{"compound": "Be2ZnCdTe4", "space_group": "#82", "method": "r2SCAN+rVV10", "theoretical density [g/cm³]": 5.53, "E_compound − E_competing phases [meV/atom]": 19, "atomisation energy per atom [eV atom⁻¹]": 3.06}
{"compound": "Rh4NbSb", "space_group": "#139", "method": "r2SCAN", "theoretical density [g/cm³]": 9.77, "atomisation energy per atom [eV atom⁻¹]": 5.59, "electronic density of states at the Fermi level N(EF) [per eV per atom]": 0.575}
{"compound": "Pt3W", "space_group": "#164", "method": "r2SCAN", "theoretical density [g/cm³]": 20.70, "E_compound − E_competing phases [meV/atom]": 170, "atomisation energy per atom [eV atom⁻¹]": 6.37, "electronic density of states at the Fermi level N(EF) [per eV per atom]": 0.96}
{"compound": "AlMgLiK3SbAs2", "space_group": "#72", "method": "r2SCAN+rVV10", "theoretical density [g/cm³]": 3.09, "E_compound − E_competing phases [meV/atom]": 26, "atomisation energy per atom [eV atom⁻¹]": 2.85}